{"formula": "GaAlNAs", "sg": "P3m1", "case": "(11-20) surface, 7.0 Å film", "xc": "DFT-LDA", "ionization energy [eV]": 5.01}
{"formula": "(101)-oriented ordered Ca2Si0.5Ge0.5 surface", "sg": "P4/mmm", "case": "4.1 Å thin film", "xc": "GGA-PBEsol", "mean distance to the nearest neighbour [Å]": 3.073, "distance between the film's outermost nuclei [Å]": 2.050, "shortest distance between two atoms [Å]": 3.069}
{"formula": "ordered In0.5Al0.5N", "sg": "P3m1", "xc": "HSE06@PBE", "calculated smallest direct gap [eV]": 1.709, "experimental value": "In0.5Al0.5N (alloy, wurtzite, P63mc): optical gap 2.56 eV (film, sputtered on sapphire, degenerate n-type 10^20-10^21 cm-3, Burstein-Moss shifted)"}
{"formula": "monoclinic InGaO3", "sg": "C2/m", "case": "(001) surface, 17.9 Å film", "xc": "DFT-LDA", "remark": "doubtful: it includes the strain energy of another functional's geometry", "surface energy [J/m²]": 1.65}
{"formula": "γ''-Ni3Nb", "sg": "I4/mmm", "xc": "GGA-PBEsol", "density of states within about 0.2 eV of the Fermi level [states/eV per atom]": 0.439, "mean Fermi velocity [10⁵ m/s]": 3.898}
{"formula": "MnFe7N2", "sg": "P4/mmm", "xc": "GGA-PBE", "lattice constant a [Å]": 3.810, "lattice constant c [Å]": 7.576}
{"formula": "(010)-oriented TaW3Ag surface", "sg": "Cm", "case": "9.1 Å thin film", "xc": "GGA-PBE", "surface energy [J/m²]": 2.46}
{"formula": "(100)-oriented ordered TiNiGe0.5Si0.5 surface", "sg": "Pmn21", "case": "5.6 Å thin film", "xc": "MACE-MPA-0 (machine-learned potential)", "surface energy [J/m²]": 2.21}
{"formula": "MgCdZnS3", "sg": "C2221", "xc": "DFT-LDA", "electron effective mass [electron masses]": 0.17}
{"formula": "MgCd2Se3", "sg": "P3m1", "case": "Cl at the Se position (site 2 of 6), sublattice concentration 1/18", "xc": "GGA-PBE", "remark": "doubtful", "net spin moment of the cell [μB]": 0.394, "largest spin moment on one atom [μB]": 0.017}
{"formula": "(0001)-oriented Mn3Sn surface", "sg": "P63/mmc", "case": "4.2 Å thin film", "xc": "r2SCAN meta-GGA", "work function [eV]": 4.24}
{"formula": "Al2PCl", "sg": "Pmn21", "case": "sheet, 1 layer", "xc": "r²SCAN+D3(BJ)", "calculated band gap [eV]": 0.94}
{"formula": "SnGe3Si8", "sg": "P3m1", "case": "P at the Si position (site 5 of 8), sublattice concentration 1/24", "xc": "GGA-PBE", "remark": "doubtful: it includes the strain energy of another functional's geometry", "substitution energy [eV]": 0.31}
{"formula": "InGa2Al3N6", "sg": "P3m1", "case": "neutral Ga vacancy (site 1 of 2), 36-atom supercell, referenced to the pure elements", "xc": "MACE-MPA-0 (machine-learned potential)", "formation energy [eV]": 6.17}
{"formula": "Ge7C", "sg": "P-43m", "case": "neutral Cu at an interstitial site, 32-atom simulation cell, Ge-rich chemical potentials", "xc": "GGA-PBE", "formation energy [eV]": 0.92}
{"formula": "ordered LiAl0.75Ga0.25C", "sg": "P-43m", "xc": "r²SCAN+D3(BJ)", "volume [Å³ per atom]": 9.8}
{"formula": "TaW3Se4Te4", "sg": "P3m1", "xc": "optB88-vdW", "density of states within about 0.4 eV of the Fermi level [states/eV per atom]": 0.219}
{"formula": "WNbS2Se2", "sg": "P3m1", "case": "P at the Se position (next to 3 Nb), sublattice concentration 1/8", "xc": "r2SCAN meta-GGA", "density of states within about 0.4 eV of the Fermi level [states/eV per atom]": 0.383}
{"formula": "Ba2ZnO3", "sg": "C2/c", "case": "(001) surface, 12.4 Å film", "xc": "DFT-LDA", "ionization energy [eV]": 3.79}
{"formula": "ordered Sn0.75Ge0.25O2", "sg": "Immm", "case": "N at the O position (site 3 of 3), sublattice concentration 1/16", "xc": "HSE06 hybrid DFT", "calculated widest gap near the Fermi level [eV]": 2.795, "calculated gap between filled and empty levels [eV]": 2.795, "largest spin moment on one atom [μB]": 0.621}
{"formula": "(10-10)-oriented Ga3Al3As2PSb3 surface", "sg": "P31m", "case": "12.5 Å thin film", "xc": "GGA-PBE", "calculated smallest direct gap [eV]": 1.137}
{"formula": "α-beryllium dibromide", "case": "neutral interstitial Br, periodic cell with 30 atoms", "xc": "r2SCAN meta-GGA", "net spin moment of the cell [μB]": 1, "largest spin moment on one atom [μB]": 0.349}
{"formula": "(010)-oriented LaAu surface", "sg": "Cmcm", "case": "17.0 Å thin film", "xc": "GGA-PBEsol", "mean distance to the nearest neighbour [Å]": 3.092, "distance between the film's outermost nuclei [Å]": 14.39, "shortest distance between two atoms [Å]": 3.027}
{"formula": "trigonal elemental selenium", "sg": "P3121", "case": "Sb at a substitutional site, sublattice concentration 1/27", "xc": "r²SCAN+D3(BJ)", "substitution energy [eV]": 0.25}